{"formula": "SiBr2Cl_ad → SiBr2_ad + Cl_ad on the (010) facet of ScSi terminated by both Sc and Si (axis lengths c < a < b)", "xc": "rev-vdW-DF2", "remark": "the barrier may be too low, as DFT didn't follow the whole path", "Cl–Si distance in the transition state, breaking bond [angstrom]": 2.58, "ν_imag of the transition state (magnitude, slab frozen) [cm-1]": 17, "transition-state net Bader charge of the adsorbate [e]": -1.22, "ZPE(TS) − ZPE(reactant state) [eV]": -0.01}
{"formula": "dissociation of adsorbed SiCl4 into SiCl3* and Cl* on the Co/Si-terminated (100) surface of CoSi at a Cp precoverage of 1.9 nm⁻²", "case": "lateral cell area: 1.56 nm²", "xc": "rev-vdW-DF2", "remark": "DFT didn't follow the whole path", "Cl–Si distance in the transition state, breaking bond [angstrom]": 2.17, "ν_imag of the transition state (magnitude, slab frozen) [cm-1]": 126, "transition-state net Bader charge of the adsorbate [e]": -0.23, "ZPE(TS) − ZPE(reactant state) [eV]": -0.03}
{"formula": "SiCl4* → SiCl3* + Cl* on F-precovered, Si-terminated tetragonal MoSi2(112) (14.5 F/nm²)", "case": "lateral cell area: 1.24 nm²", "xc": "rev-vdW-DF2", "remark": "the layer has a lower arrangement that the search missed; the saddle has no imaginary mode on a rigid slab; the surface itself rearranges; may include a further rebuilding of the surface; the saddle is mainly another motion than the bond's breaking", "Cl–Si distance in the transition state, breaking bond [angstrom]": 2.92, "transition-state net Bader charge of the adsorbate [e]": -0.35, "ZPE(TS) − ZPE(reactant state) [eV]": -0.01}